Calculated properties

Q: What does r2SCANh give for rhombohedral Ga₁₆Al₁₅Si₂As₃₁ [R3m, rhombohedral]?
A: The computed band gap with spin-orbit coupling is 1.15 eV and the energy above competing phases is 24 meV/atom.

Q: What does DFT-r2SCAN give for monoclinic Mg₄Cd₄Zn₇GeSe₁₆ [C2, monoclinic]?
A: The computed band gap with spin-orbit coupling is 0.87 eV.

Task: estimate the DFT-HSE06 result for AgMg6ScS8 [Fm-3m].
Answer: computed band gap with spin-orbit coupling 3.10 eV, density 3.19 g/cm³ and energy above competing phases 23 meV/atom

Task: estimate the HSEsol result for Ba24In16GaP31 [P1].
Answer: computed band gap with spin-orbit coupling 0.53 eV, density 4.83 g/cm³ and energy above competing phases 30 meV/atom

Q: What does r2SCANh give for triclinic Sr₁₆OsW₇O₄₀ [P1, triclinic]?
A: The computed band gap with spin-orbit coupling is 1.34 eV, the density is 6.68 g/cm³ and the energy above competing phases is 11 meV/atom.

Task: estimate the DFT-HSE06 result for monoclinic Cs₅LaBi₄Te₁₀ [C2/m, monoclinic].
Answer: computed band gap with spin-orbit coupling 0.93 eV

Task: estimate the DFT-HSE06 result for Ag5Hg2In5(SO4)12 [P2/m].
Answer: computed band gap with spin-orbit coupling 2.68 eV, density 4.24 g/cm³ and energy above competing phases 12 meV/atom

Q: What does DFT-HSE06 give for cubic AgMg₆GaSe₈ [F4̄3m, cubic]?
A: The computed band gap with spin-orbit coupling is 1.13 eV.